Calculated properties

crystal	symmetry	case	functional	result
Mn	Cmcm	-	DFT-r2SCAN	Curie–Weiss temperature -2070 K
Ga8Au	I4/mmm	Mössbauer signal from 197Au nuclei	DFT-r2SCAN	electric quadrupole splitting at the gold nucleus -0.10 mm/s; EFG Vzz (Au) -0.96 ×10²¹ V/m²; η of the EFG at Au 0.00
VSn2RbBr8	P-1	-	r²SCAN+SOC	orbital magnetic moment of vanadium with spins along [−0.31 1 0.50] -0.030 μB; orbital magnetic moment of vanadium with spins along [1 0.45 0] -0.016 μB
V4TlO10	P-1	-	r²SCAN+U	formation energy from the elements -2.23 eV/atom
ordered Hf0.875Ti0.125O2	P1	Dy_{Hf}, site 1a at 0.97 0.99 0.49, in the growth that favours it most	r²SCAN with HSE06 band edges	formation energy with the Fermi level at midgap 0.38 eV
Gd2Au2Sn	P4/mbm	-	DFT-r2SCAN	EFG Vzz (Au) -14.0 ×10²¹ V/m²; η of the EFG at Au 1
OsNiAcO6	P312	-	r²SCAN+U	EFG Vzz (Os) -31.9 ×10²¹ V/m²; η of the EFG at Os 0.00; absolute value of eQV_zz/h at the osmium nucleus 663 MHz; highest ν_NQR(Os) 332 MHz
YPS	P4/nmm	-	DFT-r2SCAN	VLT (10 nm film) 53 %
BeZnSi2P4	I-4	-	DFT-r2SCAN	m* (hole polaron) 0.48 m0
AuPt2Ni3	P4/mmm	-	r²SCAN+SOC	mL(Pt) with spins along the c direction 0.102 μB; m_orb(Pt) for M ∥ a 0.117 μB
Mn2TeS6	C2/m	-	r²SCAN+SOC	Mn orbital moment for magnetization along [302] 0.003 μB; orbital moment μL of Mn for b-axis magnetisation 0.005 μB
Cr2PdO6	Pnnm	-	r²SCAN+SOC	magnetocrystalline anisotropy coefficient 0.29 MJ/m³; E_MAE 0.084 meV per magnetic atom